Simulation summary

compound	system	theory	remark	result
gaseous Ta(SH)2⁻	triplet, anion of: bis(sulfanyl)tantalum	r²SCAN-D4//ωB97X-D3(BJ)	a ground state's spin is unsure	electronic energy of the quintet relative to the triplet 0.04 eV
gaseous Mo(NtBu)	name: (tert-butylimido)molybdenum	PBE0-D3(BJ)//ωB97X-D3(BJ)	a ground state's spin is unsure	electronic energy of the quintet relative to the triplet -0.17 eV
gaseous RhOBr	name: bromooxorhodium	ωB97M-V//ωB97X-D3(BJ)	-	electronic energy of the quintet relative to the triplet 0.54 eV
gaseous PdO(OH)⁺	triplet, cation of: hydroxooxopalladium	r²SCAN-D4//ωB97X-D3(BJ)	-	electronic energy of the quintet relative to the triplet 0.36 eV
gaseous FeCpCl(CO)	name: carbonylchloro(cyclopentadienyl)iron	PBE0-D3(BJ)//ωB97X-D3(BJ)	a ground state's spin is unsure	electronic energy of the quintet relative to the triplet 0.02 eV
gaseous WH2Cl⁺	triplet, cation of: chlorodihydridotungsten	B2GP-PLYP-D3(BJ)//ωB97X-D3(BJ)	-	electronic energy of the quintet relative to the triplet 0.27 eV
gaseous TaCl	name: tantalum monochloride	r²SCAN-D4//ωB97X-D3(BJ)	a ground state's spin is unsure	electronic energy of the quintet relative to the triplet -0.22 eV
gaseous Re(OH)4⁻	triplet, anion of: tetrahydroxorhenium	ωB97M-V//ωB97X-D3(BJ)	a ground state's spin is unsure	electronic energy of the quintet relative to the triplet 0.07 eV
gaseous W(CO)(PH3)	name: carbonyl(phosphine)tungsten	PBE0-D3(BJ)//ωB97X-D3(BJ)	-	electronic energy of the quintet relative to the triplet 0.20 eV
gaseous WFCl	name: chlorofluorotungsten	B2GP-PLYP-D3(BJ)//ωB97X-D3(BJ)	a ground state's spin is unsure	electronic energy of the quintet relative to the triplet 0.04 eV
gaseous RhF5	name: rhodium pentafluoride	B2GP-PLYP-D3(BJ)//ωB97X-D3(BJ)	-	electronic energy of the quintet relative to the triplet 0.45 eV
gaseous WCp⁻	triplet, anion of: (cyclopentadienyl)tungsten	ωB97M-V//ωB97X-D3(BJ)	a ground state's spin is unsure	electronic energy of the quintet relative to the triplet -0.01 eV; electronic energy of the septet relative to the triplet 0.06 eV
gaseous Ru(NMe2)⁻	triplet, anion of: (dimethylamido)ruthenium	B2GP-PLYP-D3(BJ)//ωB97X-D3(BJ)	-	electronic energy of the quintet relative to the triplet 0.00 eV
gaseous PdOCl⁺	triplet, cation of: chlorooxopalladium	ωB97M-V//ωB97X-D3(BJ)	spin-contaminated	electronic energy of the quintet relative to the triplet 0.15 eV
gaseous Re(O)H	name: hydridooxorhenium	PBE0-D3(BJ)//ωB97X-D3(BJ)	a ground state's spin is unsure	electronic energy of the quintet relative to the triplet -0.09 eV
gaseous WCl2(NH2)⁻	triplet, anion of: amidodichlorotungsten	B2GP-PLYP-D3(BJ)//ωB97X-D3(BJ)	a ground state's spin is unsure	electronic energy of the quintet relative to the triplet 0.18 eV
gaseous Os(OH)2	name: dihydroxoosmium	ωB97M-V//ωB97X-D3(BJ)	a ground state's spin is unsure	electronic energy of the quintet relative to the triplet 0.05 eV
gaseous MoCpBr2⁻	triplet, anion of: dibromo(cyclopentadienyl)molybdenum	ωB97M-V//ωB97X-D3(BJ)	-	electronic energy of the quintet relative to the triplet 0.24 eV
gaseous RhBr2⁺	triplet, cation of: rhodium dibromide	PBE0-D3(BJ)//ωB97X-D3(BJ)	a ground state's spin is unsure	electronic energy of the quintet relative to the triplet -0.06 eV
gaseous RuH⁻	triplet, anion of: ruthenium monohydride	B2GP-PLYP-D3(BJ)//ωB97X-D3(BJ)	-	electronic energy of the quintet relative to the triplet 0.17 eV
gaseous Mo(CO)(CNMe)	name: carbonyl(methyl isocyanide)molybdenum	B2GP-PLYP-D3(BJ)//ωB97X-D3(BJ)	a ground state's spin is unsure	electronic energy of the quintet relative to the triplet 0.53 eV
gaseous RuEt⁻	triplet, anion of: ethylruthenium	B2GP-PLYP-D3(BJ)//ωB97X-D3(BJ)	-	electronic energy of the quintet relative to the triplet 0.28 eV
gaseous NbFCl⁻	triplet, anion of: chlorofluoroniobium	r²SCAN-D4//ωB97X-D3(BJ)	a ground state's spin is unsure	electronic energy of the quintet relative to the triplet -0.17 eV
gaseous Mo(MeCp)⁺	triplet, cation of: (methylcyclopentadienyl)molybdenum	ωB97M-V//ωB97X-D3(BJ)	-	electronic energy of the quintet relative to the triplet 0.24 eV
gaseous TaEt	name: ethyltantalum	B2GP-PLYP-D3(BJ)//ωB97X-D3(BJ)	-	electronic energy of the quintet relative to the triplet 0.46 eV
gaseous Mo(allyl)(CO)⁻	triplet, anion of: (allyl)(carbonyl)molybdenum	ωB97M-V//ωB97X-D3(BJ)	a ground state's spin is unsure	electronic energy of the quintet relative to the triplet -0.03 eV
gaseous Co(O)H2⁻	triplet, anion of: dihydridooxocobalt	B2GP-PLYP-D3(BJ)//ωB97X-D3(BJ)	a ground state's spin is unsure; spin-contaminated	electronic energy of the quintet relative to the triplet -0.80 eV
gaseous Mo(iPrCp)H	name: hydrido(isopropylcyclopentadienyl)molybdenum	B2GP-PLYP-D3(BJ)//ωB97X-D3(BJ)	a ground state's spin is unsure	electronic energy of the quintet relative to the triplet 0.22 eV
gaseous Ru(NH2)2	name: diamidoruthenium	ωB97M-V//ωB97X-D3(BJ)	a ground state's spin is unsure	electronic energy of the quintet relative to the triplet 0.14 eV
gaseous Mo(OMe)3⁻	triplet, anion of: trimethoxomolybdenum	ωB97M-V//ωB97X-D3(BJ)	-	electronic energy of the quintet relative to the triplet 0.18 eV
gaseous PtF5⁺	triplet, cation of: platinum pentafluoride	B2GP-PLYP-D3(BJ)//ωB97X-D3(BJ)	-	electronic energy of the quintet relative to the triplet 0.50 eV
gaseous MoCpMe2⁻	triplet, anion of: (cyclopentadienyl)dimethylmolybdenum	PBE0-D3(BJ)//ωB97X-D3(BJ)	a ground state's spin is unsure	electronic energy of the quintet relative to the triplet 0.00 eV